Calculated properties

| Crystal | System | Method | Remark | Electron-impact ionization rate constant (Maxwellian EEDF, Te = 2 eV) [m³/s] | Electron-impact ionization rate constant (Maxwellian EEDF, Te = 3 eV) [m³/s] | Electron-impact ionization rate constant (Maxwellian EEDF, Te = 5 eV) [m³/s] | Electron-impact ionization rate constant (Maxwellian EEDF, Te = 10 eV) [m³/s] |
|---|---|---|---|---|---|---|---|
| gaseous AlCl2(OSiMe3) | name: dichloro(trimethylsiloxo)aluminium | binary-encounter-Bethe (BEB) theory on Hartree-Fock orbitals with an ωB97M-V threshold | not checked against measurements | 3.1e-16 | 3.1e-15 | 2.4e-14 | 1.4e-13 |
| gaseous MoH2F4 | name: tetrafluorodihydridomolybdenum | binary-encounter-Bethe (BEB) theory on Hartree-Fock orbitals with an ωB97M-V threshold | not checked against measurements; Hartree-Fock's electronic state may differ from DFT's | 2.7e-17 | 3.6e-16 | 3.9e-15 | 3.2e-14 |
| gaseous In(NH3) | name: ammineindium | binary-encounter-Bethe (BEB) theory on Hartree-Fock orbitals with an ωB97M-V threshold | not checked against measurements | 4.6e-15 | 1.4e-14 | 4e-14 | 1.1e-13 |
| gaseous NFBr | name: bromofluoronitrogen | binary-encounter-Bethe (BEB) theory on Hartree-Fock orbitals with an ωB97M-V threshold | not checked against measurements | 9.5e-17 | 9.1e-16 | 6.6e-15 | 3.7e-14 |
| gaseous Rh(O2CH) | name: (formato)rhodium | binary-encounter-Bethe (BEB) theory on Hartree-Fock orbitals with an ωB97M-V threshold | not checked against measurements; Hartree-Fock's electronic state may differ from DFT's | 2.7e-16 | 2.1e-15 | 1.3e-14 | 6.9e-14 |
| gaseous ZnEt(SH) | name: ethyl(sulfanyl)zinc | binary-encounter-Bethe (BEB) theory on Hartree-Fock orbitals with an ωB97M-V threshold | not checked against measurements | 4.2e-16 | 3.2e-15 | 1.9e-14 | 9.2e-14 |
| gaseous SnMe3(NH2) | name: amidotrimethyltin | binary-encounter-Bethe (BEB) theory on Hartree-Fock orbitals with an ωB97M-V threshold | not checked against measurements | 4.2e-16 | 3.3e-15 | 2.1e-14 | 1.1e-13 |
| gaseous Ir(Me-amd)(CO)2 | name: dicarbonyl(N,N'-dimethylacetamidinato)iridium | binary-encounter-Bethe (BEB) theory on Hartree-Fock orbitals with an ωB97M-V threshold | not checked against measurements; Hartree-Fock's electronic state may differ from DFT's | 8.6e-16 | 5.5e-15 | 3.1e-14 | 1.6e-13 |
| gaseous ZnCl(OSiH3) | name: chloro(siloxo)zinc | binary-encounter-Bethe (BEB) theory on Hartree-Fock orbitals with an ωB97M-V threshold | not checked against measurements | 2e-16 | 1.9e-15 | 1.3e-14 | 7.3e-14 |
| gaseous TiCl3Br | name: bromotrichlorotitanium | binary-encounter-Bethe (BEB) theory on Hartree-Fock orbitals with an ωB97M-V threshold | not checked against measurements; Hartree-Fock's electronic state may differ from DFT's | 2.4e-16 | 2.4e-15 | 1.9e-14 | 1e-13 |
| gaseous GeMe | name: methylgermanium | binary-encounter-Bethe (BEB) theory on Hartree-Fock orbitals with an ωB97M-V threshold | not checked against measurements | 1e-15 | 4.7e-15 | 2e-14 | 7.3e-14 |
| gaseous SnBr2 | name: tin dibromide | binary-encounter-Bethe (BEB) theory on Hartree-Fock orbitals with an ωB97M-V threshold | not checked against measurements | 4.8e-16 | 3.8e-15 | 2.3e-14 | 1e-13 |